Calculated properties

1. La2MgPt3Si4 (space group P-4m2): r²SCAN shortest Pt–Si bond length 2.44 Å, shortest Mg–Si bond length 2.61 Å, shortest La–Si bond length 3.24 Å
2. NH4MnPO4·H2O (space group Pmn21): r2SCAN+U+rVV10 shortest H–O bond length 0.98 Å, shortest N–H bond length 1.03 Å, shortest P–O bond length 1.52 Å, shortest Mn–O bond length 2.11 Å
3. BaGaO5W (space group C2/c): r2SCAN+U shortest Ga–O bond length 1.84 Å, shortest W–O bond length 1.94 Å, shortest Ba–O bond length 2.66 Å
4. YCr4Fe8 (space group I4/mmm): r²SCAN distance between nearest chromium atoms 2.12 Å, distance between nearest iron atoms 2.35 Å, shortest Y–Fe bond length 3.03 Å